revPBE run on α-PbO (space group P4/nmm), ultrathin sheet, 2 ML finished: ionization energy = 4.16 eV
DFT (LDA) run on NiSe (space group P4/nmm) finished: electronic density of states near the Fermi level (within about 0.2 eV) = 1.043 states/eV per atom, mean Fermi speed = 3.187 10⁵ m/s
PET-MAD-S 1.6+D3(BJ) (machine-learned potential) run on ordered Sr0.5Ca0.5F2 (space group P4/mmm), (101) face, film 9.7 angstroms in thickness finished: surface formation energy = 0.56 J/m^2
r2SCAN+D3(BJ) run on In6TeSe2S3 (space group Cm), ultrathin sheet, 2 ML (remark: doubtful) finished: ionization energy = 6.24 eV
PET-OMat-S (machine-learned potential) run on NiCu (space group C2/m), (100) face, film 4.0 angstroms in thickness finished: surface formation energy = 1.75 J/m^2
DFT-PBE run on FeNi (space group Pm-3m) (remark: doubtful: it includes the strain energy of another functional's geometry) finished: ΔE_mix vs. Im-3m Fe and Im-3m Ni = 32.69 meV per atom
DFT-r2SCAN run on CuAlSiSe4 (space group I-4), V_Al[0] center, 35-atom simulation cell, with respect to the elemental phases (remark: doubtful: it includes the strain energy of another functional's geometry) finished: energy of formation = 4.18 eV
DFT-PBEsol run on ZrO2 (space group Pca21), Hf substituting for Zr, 1 in 8 finished: calculated largest spacing between adjacent energy levels near the Fermi level = 3.856 eV, calculated electronic gap between occupied and empty levels = 3.856 eV [expt.: undoped ZrO2 (phase not stated): band gap = 5.8 eV]
DFT-r2SCAN run on In8Al2P6Sb3As (space group Pm) (remark: doubtful: it includes the strain energy of another functional's geometry) finished: formation energy referenced to the R3m phases of In4AlP3As2 and In4AlP3Sb2 = 0.192 meV per atom
PBE0@PBE run on SnO (space group Pmn21), sheet, 1 layer finished: electron affinity (EA) = 2.30 eV [expt.: SnO (P4/nmm): electron affinity = 3.8 eV (printed film about 4 nm thick, UPS)]
PET-OMat-S (machine-learned potential) run on Pb6SeTe5 (space group P-3m1), Bi_Pb center (site 3 of 3), on 1 of 18 sublattice sites finished: substitution energy E_sub = 0.70 eV
DFT-r2SCAN run on Ti2CSn MAX phase finished: electronic density of states near the Fermi level (within about 0.2 eV) = 0.443 states/eV per atom